Relaxed structures from a DFT study of these cases:
- bulk wurtzite GaN; stress-free
- bulk cubic perovskite SrMoO3; stress-free
- a shorted capacitor of wurtzite GaN (0001) between MoO2-ended SrMoO3(001) electrodes; 8 cation planes thick, cubic perovskite SrMoO3 strained to fit the film, abrupt single-domain model

They can include metastable forms, forms that only their symmetry keeps from distorting, and reference structures, such as a clean host or a free molecule. Many lattices were held, and may come from another functional. Learned potentials proposed many of the starting structures, and made any amorphous part.

A periodic stack of film and electrode (72 Ga, 20 Mo, 72 N, 55 O and 15 Sr atoms), relaxed in r2SCAN+rVV10 with its third lattice vector free:
234
Lattice="0 5.5101 0 -14.3157 2.7551 0 0.6377 1.894 34.9477" pbc="T T T"
Ga -4.679 2.706 0.019
Ga -1.68 2.711 0.033
Ga -12.632 5.46 0.028
Ga -9.632 5.465 0.027
Ga -11.127 2.64 0.202
Ga -3.19 5.392 0.211
N -7.956 2.755 1.85
N -6.353 5.509 1.845
N 0.003 5.498 1.856
N -4.79 2.734 1.992
N -1.566 2.719 1.994
N -12.748 5.475 1.991
N -9.52 5.492 1.997
N -11.146 2.738 2.121
N -3.168 5.49 2.127
Ga -6.378 3.679 2.525
Ga -7.93 6.434 2.526
Ga -1.555 0.893 2.621
Ga -3.181 3.623 2.615
Ga -12.756 3.652 2.622
Ga -9.518 3.659 2.598
Ga 0.001 3.674 2.576
Ga -11.132 6.382 2.612
Ga -4.796 6.413 2.602
N -6.369 3.668 4.508
N 0.002 3.672 4.546
N -7.94 6.423 4.508
N -1.571 0.898 4.576
N -3.178 3.639 4.575
N -12.742 3.653 4.576
N -9.526 3.653 4.56
N -11.135 6.393 4.572
N -4.786 6.409 4.562
Ga -11.129 2.733 5.159
Ga -7.939 2.736 5.165
Ga -4.786 2.74 5.163
Ga -1.58 2.739 5.182
Ga -12.732 5.492 5.183
Ga -9.526 5.496 5.16
Ga -6.372 5.491 5.167
Ga -3.182 5.49 5.16
Ga 0 5.488 5.214
N -11.133 2.737 7.129
N -7.949 2.734 7.13
N -4.778 2.739 7.13
N -1.586 2.735 7.145
N -12.728 5.489 7.145
N -9.537 5.495 7.128
N -6.368 5.49 7.131
N -3.182 5.494 7.13
N 0 5.485 7.165
Ga -9.543 3.656 7.745
Ga -3.183 3.657 7.748
Ga -11.132 6.41 7.749
Ga -4.774 6.41 7.747
Ga -1.595 0.898 7.765
Ga 0.001 3.647 7.777
Ga -12.72 3.652 7.764
Ga -6.365 3.657 7.757
Ga -7.954 6.411 7.761
N -1.586 0.892 9.726
N -12.717 3.648 9.726
N -3.177 3.648 9.715
N 0.006 3.645 9.734
N -9.539 3.653 9.711
N -6.357 3.653 9.717
N -11.127 6.404 9.717
N -7.948 6.408 9.724
N -4.768 6.405 9.715
Ga -7.949 2.739 10.333
Ga -4.768 2.731 10.337
Ga -1.588 2.728 10.342
Ga -12.714 5.484 10.344
Ga -9.538 5.486 10.342
Ga -6.355 5.487 10.342
Ga -3.179 5.484 10.338
Ga 0.007 5.484 10.343
Ga -11.124 8.24 10.34
N -7.95 2.743 12.291
N -4.775 2.729 12.3
N -1.591 2.722 12.304
N -12.719 5.48 12.307
N -9.539 5.487 12.311
N -6.358 5.486 12.309
N -3.178 5.477 12.302
N 0.008 5.478 12.305
N -11.124 8.24 12.304
Ga -12.717 3.641 12.924
Ga -9.537 3.647 12.93
Ga -6.363 3.646 12.928
Ga -3.183 3.638 12.922
Ga 0.001 3.639 12.92
Ga -11.134 6.406 12.928
Ga -7.947 6.424 12.91
Ga -4.763 6.404 12.924
Ga -1.585 6.393 12.919
N -12.712 3.632 14.888
N -3.184 3.629 14.883
N -0.005 3.628 14.882
N -9.531 3.653 14.902
N -6.367 3.652 14.901
N -11.139 6.406 14.889
N -4.755 6.404 14.884
N -1.574 6.382 14.88
N -7.947 6.455 14.868
Ga -4.775 2.726 15.527
Ga -1.599 2.705 15.496
Ga -12.726 5.469 15.503
Ga -9.522 5.509 15.474
Ga -6.371 5.508 15.472
Ga -3.168 5.465 15.496
Ga 0.018 5.461 15.495
Ga -11.121 8.239 15.53
Ga -7.949 2.757 15.556
N -3.153 5.446 17.448
N -9.492 5.548 17.392
N -6.407 5.549 17.393
N -1.599 2.644 17.472
N -4.802 2.739 17.494
N -12.743 5.449 17.459
N 0.016 5.399 17.477
N -11.098 8.252 17.499
N -7.951 2.836 17.648
Ga -1.568 6.315 18.049
Ga -12.695 3.629 18.117
Ga -3.207 3.63 18.132
Ga -0.021 3.558 18.05
Ga -9.602 3.783 18.123
Ga -6.3 3.778 18.116
Ga -11.109 6.383 18.127
Ga -7.951 6.45 18.097
Ga -4.78 6.379 18.114
O -1.104 6.565 19.947
O -0.505 3.82 19.956
O -9.493 4.044 20.032
O -6.406 4.048 20.029
Mo -2.216 2.736 20.331
Mo -7.95 8.125 20.287
Mo -13.689 8.244 20.322
Mo -10.942 5.611 20.527
Mo -4.971 5.608 20.517
O -6.466 6.841 20.53
O -12.364 4.315 20.618
O -9.437 6.839 20.579
O -12.231 7.021 20.618
O -3.681 7.016 20.614
O -3.551 4.296 20.718
Sr -5.143 2.809 22.317
O -7.951 2.885 22.346
Sr -7.963 5.519 22.313
O 0.39 5.703 22.347
Sr -10.751 8.312 22.34
O -1.94 2.877 22.356
Sr -13.715 5.571 22.408
Sr -2.16 5.579 22.402
O -10.457 5.228 22.53
O -5.471 5.238 22.513
O -3.671 6.938 24.135
O -12.216 6.932 24.16
O -3.638 4.192 24.318
O -9.376 6.912 24.349
O -6.514 6.922 24.334
Mo -2.218 2.811 24.366
O -12.251 4.192 24.359
Mo -10.797 5.541 24.409
Mo -5.094 5.545 24.368
Mo -13.664 8.317 24.37
Mo -7.95 8.284 24.384
O -0.772 4.173 24.47
O -0.799 6.926 24.485
O -9.375 4.143 24.632
O -6.526 4.148 24.635
O -2.332 2.752 26.346
O -4.966 5.637 26.332
O -7.959 8.157 26.334
O -13.545 8.251 26.331
Sr -5.087 2.797 26.37
Sr -13.678 5.53 26.402
Sr -7.957 5.513 26.376
Sr -2.214 5.54 26.4
O -10.921 5.631 26.397
Sr -10.786 8.309 26.421
O -9.372 4.169 28.233
O -6.511 4.154 28.211
O -0.805 4.161 28.208
O -0.781 6.923 28.201
Mo -2.237 2.775 28.349
O -12.223 4.143 28.341
O -3.666 4.139 28.3
Mo -5.079 5.539 28.32
O -9.387 6.909 28.337
O -6.509 6.909 28.321
Mo -13.659 8.279 28.312
Mo -7.943 8.273 28.308
Mo -10.815 5.541 28.399
O -12.252 6.899 28.414
O -3.642 6.909 28.367
O -5.044 5.504 30.249
O 0.532 5.558 30.215
O -8.012 8.335 30.237
O -2.194 2.797 30.32
Sr -5.018 2.783 30.396
O -10.732 5.505 30.378
Sr -7.998 5.535 30.395
Sr -13.697 5.533 30.483
Sr -2.173 5.539 30.505
Sr -10.84 8.292 30.512
O -6.515 6.915 31.945
O -6.509 4.153 31.968
O -12.283 6.95 32.033
O -3.651 4.183 32.14
O -0.768 4.187 32.102
O -3.672 6.907 32.12
O -0.772 6.889 32.101
O -12.287 9.633 32.066
O -9.349 4.138 32.179
Mo -5.097 5.535 32.234
O -9.357 6.94 32.153
Mo -7.925 8.295 32.24
Mo -13.683 8.287 32.369
Mo -2.298 2.772 32.517
Mo -10.719 5.524 32.496
N -5.654 5.539 34.199
N -7.378 8.294 34.206
N -1.094 2.786 34.319
N -11.945 5.541 34.294
N -13.675 8.274 34.27
N -3.953 2.794 34.367
N -9.076 5.554 34.381
N -2.523 5.567 34.487
N -10.515 8.32 34.491
Ga -13.674 4.729 34.799
Ga -7.389 4.689 34.788
Ga -5.645 7.443 34.782
